Calculated properties

defect chalcopyrite zinc indium selenide by DFT-r2SCAN → mass per unit volume 5.28 g/cc, signed distance to the hull of all other phases (positive above) -20 meV/atom, E_coh 3.10 eV per atom [experiment: density = 5.44 g/cm³ (defect chalcopyrite)]
InMoHf2 (Fm-3m) by DFT-r2SCAN → mass per unit volume 11.97 g/cc, signed distance to the hull of all other phases (positive above) 120 meV/atom, E_coh 5.34 eV per atom, total DOS at the Fermi energy 0.52 per eV per atom
NiGdSrO4 (I4mm) by PBEsol+DMFT at 600 K → proportion of states on the magnetic ions at that gap's poorer edge 0.00 %
Bi3Sr4 (I-43d) by DFT-r2SCAN → mass per unit volume 6.17 g/cc, signed distance to the hull of all other phases (positive above) 25 meV/atom, E_coh 3.09 eV per atom, total DOS at the Fermi energy 0.82 per eV per atom
KYC8O8 (P4/mcc) by DFT-r2SCAN → net magnetization 0.00 μB per atom
Li2RhGa (F-43m) by DFT-r2SCAN → ΔE_f -0.49 eV per atom
LiNb2O5 (Cmcm), (130) surface by DFT-r2SCAN → vacuum work function 3.15 eV
Ti5S2 (C2/c) by DFT-r2SCAN → mass per unit volume 4.72 g/cc, signed distance to the hull of all other phases (positive above) 77 meV/atom, E_coh 5.16 eV per atom, total DOS at the Fermi energy 0.78 per eV per atom